Ge vacancy near the SiO2/Si0.75Ge0.25(001) interface (Si0.75Ge0.25 strained to Si), Si0.75Ge0.25 side of interface 1, d = 2.1 Å, NN = 1 Ge + 3 Si
functional: TASK
remark: one site in one model; the defect moves or rebonds away from this site; includes a wider rearrangement of the stack; its rebonding leaves an atom further out short of a bond; the same calculation in HSE06 missed its lab check
transition level above valence band of Si0.75Ge0.25 (0/-1): 0.15 eV